DFT results

compound, system, functional, remark, result
"Al,Ge-codoped polar orthorhombic (Pca2_1) Hf₀.₅Zr₀.₅O₂ with Al on 6.25% and Ge on 3.12% of the cation sites and compensating vacancies on 1.56% of the O sites", "stress-free, one Zr₁₅Hf₁₄Al₂GeO₆₃ SQS, monodomain, 1 = long axis, 3 = polarization direction with fluorite as the nonpolar reference", DFT-r2SCAN, not checked against measurements, "piezoelectric strain coefficient d33,f of a laterally clamped film, along c -3.88 pm/V"
oxygen vacancy (V_O) in the vicinity of the β-Ga₂O₃(2̄01)/amorphous Al₂O₃ interface, "site with 2 Al and 2 Ga neighbors in amorphous Al₂O₃, 0.7 Å away from interface 2", DFT-HSE06, one site in one model; shallow levels aren't counted; a lower structure may be missing, stable charge with the Fermi level at the VBM of β-Ga2O3 2 e; stable charge with the Fermi level at the CBM of β-Ga2O3 0.00 e